LAK on r2SCAN geometries predicts that a Zn atom (bonded to 4 O; 3.74 Å from the defect) at interstitial H (charge -1; as a hydroxyl; nearest metals Ga at 2.4 Å, Zn at 2.5 Å, Ga at 3.1 Å, Ga at 3.6 Å and Zn at 3.6 Å) in amorphous InGaZnO4 of low density (5.24 g/cm³) (remark: such values missed their lab check; a learned potential made the glass; it may ionize in a larger cell; metals trap two of the electrons, and in HSE06 such forms are almost never as stable as charge +1; includes a lasting rearrangement of the glass) has a ⁶⁷Zn quadrupole coupling C_Q (eQV_zz/h) of 34.2 MHz.